DFT results

HSE06 hybrid DFT predicts that C on Si's site next to F on C's site in 4H-SiC (P63mc) (on the hexagonal site of Si and the quasi-cubic site of C, net spin 1 μB at charge +2 and 0 μB at charge +1) (remark: may be a broken-symmetry spin state; one vibration describes it poorly; such values missed their lab check) has a mean number of phonons emitted (Huang–Rhys factor) on relaxing in charge state +2 from the charge +1 geometry of 15, an effective harmonic phonon energy of the q = +2 potential energy curve in the +2/+1 configuration coordinate diagram of 30 meV, a mean number of phonons emitted (Huang–Rhys factor) on relaxing in charge state +1 from the charge +2 geometry of 8.1, an effective harmonic phonon energy of the q = +1 potential energy curve in the +2/+1 configuration coordinate diagram of 38 meV and a PL FWHM (0 K, hole capture, initial charge +1) of 0.30 eV.